Simulation summary

Crystal, System, Functional, Remark, Result
reaction Si3H8* → SiH3SiH2* + SiH3* on Si-terminated IrSi(011) (axes b < a < c) precovered with 4.4 PF3 per nm², surface cell area 1.57 nm², harmonic transition-state theory on rev-vdW-DF2, this method missed its lab check on clean surfaces' barriers; further bonds break past the saddle, "log10 k_f(200 °C) in s⁻¹ -8.2; log10 k_f(300 °C) in s⁻¹ -5.0; log10 k_f(400 °C) in s⁻¹ -2.8; common logarithm of the reaction probability per surface collision from the gas phase at 300 °C, layer blocking not included -18.6"
the reaction Al(CH3CH(CH2)CH3)2(iPr-amd)* → Al(CH3CH(CH2)CH3)2* + iPr-amd* on Al-terminated NiAl(100), "iPr-amd: N,N'-diisopropylacetamidinate", harmonic transition-state theory on r2SCAN+rVV10//rev-vdW-DF2, the same calculation in rev-vdW-DF2 missed its lab check on barriers, log10 k_f(200 °C) in s⁻¹ 10.3; log10 k_f(300 °C) in s⁻¹ 10.9; log10 k_f(400 °C) in s⁻¹ 11.3; base-10 logarithm of the per-site reverse rate constant in s⁻¹ at 300 °C and unit coverages -0.2; common logarithm of the reaction probability per molecule striking the surface from the gas at 300 °C 0.0
reaction Co(tmeda)* → Co* + tmeda* on Si-terminated CoSi2(111) precovered with 2.7 Co per nm², "1.12 nm² cell, tmeda: tetramethylethylenediamine", harmonic transition-state theory on optB88-vdW//rev-vdW-DF2, "the same calculation in rev-vdW-DF2 missed its lab check on clean surfaces' barriers; the barrier may be far too high, as the path may not begin at the reactant's lowest pose; the barrier may be far too high, as the top wasn't joined to the reactant; no saddle, as the path falls straight to the products", log10 k_f(200 °C) in s⁻¹ 3.5; log10 k_f(300 °C) in s⁻¹ 5.2; log10 k_f(400 °C) in s⁻¹ 6.4; base-10 logarithm of the per-site reverse rate constant in s⁻¹ at 300 °C and unit coverages 5.6
reaction RhCp(CO)2* → Rh(CO)2* + (Cp)* on Rh(111) precovered with 5.7 CO per nm², surface cell area 1.57 nm², harmonic transition-state theory on r2SCAN+rVV10//rev-vdW-DF2, "the same calculation in rev-vdW-DF2 missed its lab check on clean surfaces' barriers; DFT didn't follow the whole path; the slab's lower magnetic state isn't used; may be too fast, as any rise to the separated fragments isn't counted", "log10 k_f(200 °C) in s⁻¹ 6.1; log10 k_f(300 °C) in s⁻¹ 7.2; log10 k_f(400 °C) in s⁻¹ 8.1; common logarithm of the reaction probability per surface collision from the gas phase at 300 °C, layer blocking not included 0.0"
the reaction HCOOH* → COOH* + H* on Mo(321) precovered with 3.0 (CH3)3CN per nm², 1.67 nm² cell, harmonic transition-state theory on optB88-vdW//rev-vdW-DF2, the same calculation in rev-vdW-DF2 missed its lab check on clean surfaces' barriers; the layer rearranges into a lower form than its reference; the layer has a lower arrangement that the search missed; counts from the reactant's rearranged layer; the search may have missed a lower arrangement of the layer, log10 k_f(200 °C) in s⁻¹ 11.3; log10 k_f(300 °C) in s⁻¹ 11.6; log10 k_f(400 °C) in s⁻¹ 11.9; base-10 logarithm of the per-site reverse rate constant in s⁻¹ at 300 °C and unit coverages 4.4
CH₂NH₂(ads) → CHNH₂(ads) + H(ads) on Al/Cu-terminated θ-CuAl₂(101), -, harmonic transition-state theory on rev-vdW-DF2, this method missed its lab check on barriers, log10 k_f(200 °C) in s⁻¹ 0.2; log10 k_f(300 °C) in s⁻¹ 2.4; log10 k_f(400 °C) in s⁻¹ 4.0; base-10 logarithm of the per-site reverse rate constant in s⁻¹ at 300 °C and unit coverages 6.3
reaction Ni(dmap)2* → Ni(dmap)* + dmap* on Ni/Si-terminated NiSi(111) precovered with 13.0 Si per nm², "1.54 nm² cell, dmap: 1-dimethylamino-2-propoxide", harmonic transition-state theory on RPBE//rev-vdW-DF2, the search may have missed a lower arrangement of the layer, log10 k_f(200 °C) in s⁻¹ 9.2; log10 k_f(300 °C) in s⁻¹ 9.8; log10 k_f(400 °C) in s⁻¹ 10.2; common logarithm of the reaction probability per molecule striking the surface from the gas at 300 °C -7.0
HCO* scission to CO* + H* on Si-terminated ZrSi₂ (021) (axis convention c < a < b), -, harmonic transition-state theory on optB88-vdW//rev-vdW-DF2, the same calculation in rev-vdW-DF2 missed its lab check on barriers, log10 k_f(200 °C) in s⁻¹ 3.5; log10 k_f(300 °C) in s⁻¹ 5.2; log10 k_f(400 °C) in s⁻¹ 6.4; base-10 logarithm of the per-site reverse rate constant in s⁻¹ at 300 °C and unit coverages 2.6
conversion of Ta(CH₃)₃(NH₂)Cl₂* + H* to Ta(CH₃)₂(NH₂)Cl₂* + CH₄* on the N termination of ε-TaN(101̄1), -, harmonic transition-state theory on RPBE//rev-vdW-DF2, "a bond is so stretched that an adsorbate may be little more than its pieces; a pose with a barely broken bond is lower; the barrier may be far too high, as the path may not begin at the reactant's lowest pose; the path may not begin at the reactant's pose; no saddle, as the path falls straight to the products", "log10 of the forward rate coefficient in s⁻¹ per surface site at 200 °C, for unit coverages of the reactants -1.6; log10 of the forward rate coefficient in s⁻¹ per surface site at 300 °C, for unit coverages of the reactants 0.9; log10 of the forward rate coefficient in s⁻¹ per surface site at 400 °C, for unit coverages of the reactants 2.6"
surface reaction SiHOC(CF₃)(CHC(CF₃)(O))(ads) → hfac(ads) + SiH(ads) on Ir(100), hfac: hexafluoroacetylacetonate, harmonic transition-state theory on RPBE//rev-vdW-DF2, -, log10 k_f(200 °C) in s⁻¹ 8.5; log10 k_f(300 °C) in s⁻¹ 9.3; log10 k_f(400 °C) in s⁻¹ 9.8; base-10 logarithm of the per-site reverse rate constant in s⁻¹ at 300 °C and unit coverages 2.4
CH₂NH(ads) → CH₂N(ads) + H(ads) on Al-terminated Ni₂Al₃(101̄1), -, harmonic transition-state theory on RPBE//rev-vdW-DF2, the surface itself rearranges, log10 k_f(200 °C) in s⁻¹ -3.0; log10 k_f(300 °C) in s⁻¹ -0.2; log10 k_f(400 °C) in s⁻¹ 1.9; base-10 logarithm of the per-site reverse rate constant in s⁻¹ at 300 °C and unit coverages -1.1; common logarithm of the reaction probability per molecule striking the surface from the gas at 300 °C -0.8
surface reaction Si₂H₆(ads) → SiH₃SiH₂(ads) + H(ads) on Co/Si-terminated CoSi(100) initially covered with CH₂CHCH₂ at 3.4 per nm², surface cell area 1.17 nm², harmonic transition-state theory on optB88-vdW//rev-vdW-DF2, "the same calculation in rev-vdW-DF2 missed its lab check on clean surfaces' barriers; the layer rearranges into a higher form than its reference, and a lower one may exist; an adsorbed state may be short-lived; it may split as it lands", log10 k_f(200 °C) in s⁻¹ 12.4; log10 k_f(300 °C) in s⁻¹ 12.6; log10 k_f(400 °C) in s⁻¹ 12.7